First-principles data

formula	space group	case	theory	remark	result
Si(111) with every top Si atom bearing a single H	-	etch step (*Si)GeH2(OH) + HF(g) → *SiH + GeH2F(OH)(g) (HF breaking the last Ge-Si back bond), 1.15 nm² cell	ωB97M-V//r2SCAN+rVV10	not checked against measurements	pre-reaction adsorption energy, negative for a bound state -0.52 eV; overall reaction energy, separated reactants to separated products -0.27 eV; ΔE from separated reactants to adsorbed products, prior to desorption -0.50 eV; energy of the desorbed gaseous product relative to its adsorbed state 0.23 eV
amorphous SiO2 with 4.1 Si-CH3 per nm²	-	etch step (*O)3Si(CH3) + H2O(g) → (*O)3Si(OH) + CH4(g) (H2O replacing CH3), at the Si that starts bonded to O at 1.61, O at 1.64, O at 1.66 and C at 1.84 Å, whose 1.84 Å bond breaks, 1.45 nm² cell	HSE06-D3(BJ)//r2SCAN+rVV10 with a ωB97M-V cluster correction	not checked against measurements; one patch of a glass that a learned potential made; one site of one small amorphous model	pre-reaction adsorption energy (negative = favorable) -0.37 eV
bixbyite In2O3	Ia-3, cubic	Fe_In defect, charge 0, spin 5/2, on the In site with 6 O at a mean 2.19 Å, about C2 symmetry, nucleus: O with 1 Fe at 2.02 Å and 3 In at 2.21 to 2.24 Å, 2.02 Å from the atom with the most spin, mean of 2 alike	DFT-HSE06	-	oxygen-17 hyperfine interaction tensor eigenvalue closest to zero -8.23 MHz; intermediate-magnitude principal value of the ¹⁷O hyperfine tensor -9.81 MHz; largest-magnitude principal value of the ¹⁷O hyperfine tensor -16.6 MHz; A_iso^core(¹⁷O) 3.11 MHz
4H-SiC	P63mc	B on Si's site next to a vacancy of C, 4H polytype, charge +1, C3v symmetry	RPBE at r2SCAN's lattice	-	mean B–C distance (defect B to 3 C neighbours) 1.632 angstrom
InGaZnO4 with an amorphous structure	-	O atom (neighbours Ga at 1.93 Å (which has 4 O), Zn at 1.95 Å (5 O), Ga at 1.97 Å (5 O)), defect-free, quenched sample 4, 1 eV broadening, energy scale calibrated to ZnO's measured peak	r2SCAN with half a core hole	not checked against measurements; a learned potential made the glass	oxygen K-edge photoabsorption cross section at peak 1 of 4 1.27 Mb; cross section at the 2nd of 4 maxima in the O K-edge NEXAFS 0.76 Mb; O K-edge NEXAFS cross section at the 3rd of 4 maxima 0.85 Mb; oxygen K-edge X-ray absorption cross section at peak 4 of 4 0.59 Mb
gaseous SF4	-	name: sulfur tetrafluoride	binary-encounter-Bethe (BEB) theory on Hartree-Fock orbitals with an ωB97M-V threshold	-	σ_max (total electron-impact ionization) 6.20 Å²
interstitial H near the interface of SiO2 on Si0.75Ge0.25(001) strained to Si	-	0.4 Å into the amorphous SiO2 from interface 1, bonded to 1 Si at charge +1, bonded to 1 Si at charge -1, Fermi level at the VBM of Si0.75Ge0.25, against H2 molecules	DFT-r2SCAN	one site in one model; includes a wider rearrangement of the stack; not checked against measurements	ΔEf, charge state -1 0.97 eV
amorphous SiO2 with one OH group per six Si atoms (Si36O75H6 model)	-	reaction Si-O + H2O → Si-OH + H-O of one molecule with one Si-O bond, at one 1.63 Å bond picked for a low transition state, with the attacked Si bonded to 4 O, and the leaving O to 2 Si at an angle of 138° to the bond	r2SCAN on r2SCAN+rVV10 geometries	the same calculation in r2SCAN+rVV10 missed its lab check on reaction energies; the glass is a bond-switching model	reaction energy relative to the gas-phase molecule and the pristine glass (negative = exothermic) -0.15 eV
the reaction NH3* → NH2* + H* on Ir(111) precovered with 1.2 (EtCp) per nm²	-	1.61 nm² cell	rev-vdW-DF2	-	breaking N-H bond distance at the TS 1.64 angstrom; magnitude of the imaginary vibrational wavenumber at the saddle point, slab kept rigid 822 cm⁻¹; net QTAIM charge on the adsorbate in the transition state -0.12 e; ZPE difference between transition state and initial state -0.23 eV
HfCp2Me2 adsorbed on Si0.5Ge0.5(100)-(2×1), with one H on each dimer atom	-	coverage 0.82 per nm², intact	r2SCAN+rVV10	one random arrangement of the alloy	deformation energy of the substrate 0.01 eV; adsorbate deformation energy 0.01 eV; interaction term of the adsorption energy, with adsorbate and surface in their deformed geometries -0.56 eV; adsorption energy contribution from nonlocal vdW correlation -0.47 eV
amorphous SiOCN containing 11 atomic percent hydrogen (modeled as Si40O40N18C10H14)	-	reaction Si-C + HF → Si-F + H-C of one molecule with one Si-C bond, at one 1.88 Å bond picked as typical, with the attacked Si bonded to 2 O, 1 N and 1 C, and the leaving C to 2 H and 2 Si at angles of 106°, 106° and 129° to the bond, with the molecule beside it, before it reacts	r2SCAN+rVV10	the glass is a bond-switching model	Si···C separation of the attacked centre and the leaving atom 1.88 angstrom; Si–F_mol distance at the attacked Si 3.24 angstrom; distance between the F of the molecule and the transferred H 0.96 angstrom; distance between the leaving C and the transferred H 3.78 angstrom
gaseous Ru(allyl)	-	name: (allyl)ruthenium	ωB97M-V//ωB97X-D3(BJ)	a ground state's spin is unsure; spin-contaminated; lacks the spin-orbit correction	energy change of the anion on relaxation from the neutral geometry 0.00 eV